| compound | system | functional | remark | defect concentration for a 10% reduction in lattice thermal conductivity at room temperature [per cm³] | defect concentration for a 50% reduction in lattice thermal conductivity at room temperature [per cm³] |
|---|---|---|---|---|---|
| β-SiC | Ag atom occupying a Si lattice site (AgSi), neutral, 3 unpaired electrons | HSE06 (partly with r2SCAN force constants) + T-matrix and Boltzmann transport | the same calculation in r2SCAN missed its lab check; leaves out scattering by the defect's spin or reorientation; may not be converged in the phonon mesh; from a small supercell, whose images affect the defect strongly | 2.2e+18 | 5.1e+19 |